Compound	System	Functional	Remark	Result
wurtzite AlN with B on 16.7% of the cation sites, with the dopants filling whole columns along c	stress-free, Al40B8N48 cell	DFT (LDA)	the same calculation in r2SCAN+rVV10 missed its lab check	kt² 7.7 %
low-density amorphous InGaZnO4 (5.53 g/cm³)	Ga atom (bonded to 4 O; 3.93 Å from the defect) at an O vacancy holding two H (charge 0; as two H on metals; the missing O was bonded to 1 Ga and 2 Zn; nearest metals Zn at 1.7 Å, Ga at 2.2 Å, Zn at 2.6 Å, Zn at 3.3 Å and Ga at 3.7 Å)	DFT (r2SCAN)	such values missed their lab check; a learned potential made the glass; includes a lasting rearrangement of the glass	⁷¹Ga quadrupolar coupling constant C_Q -18.8 MHz; asymmetry η_Q of the quadrupole coupling tensor 0.63
wurtzite Zn0.67Mg0.33O with Zr on 4.17% of the cation sites and compensating vacancies on 4.17% of the cation sites	stress-free, one quasi-random Zn28Mg16Zr2O48 cell	hybrid DFT (HSE06)	not checked against measurements	piezoelectrically stiffened longitudinal sound velocity along the c axis 5.87 km s⁻¹
protolysis reaction PtCl2(CO)2(g) + CH3CH(CH3)OH(g) → Pt(CH3CH(CH3)O)Cl(CO)2(g) + HCl(g)	-	ωB97M-V//ωB97X-D3(BJ)	-	Eckart-barrier tunneling enhancement factor at the highest saddle point at 100 °C 1; Eckart-barrier tunneling enhancement factor at the highest saddle point at 200 °C 1; Eckart-barrier tunneling enhancement factor at the highest saddle point at 300 °C 1; Eckart-barrier tunneling enhancement factor at the highest saddle point at 400 °C 1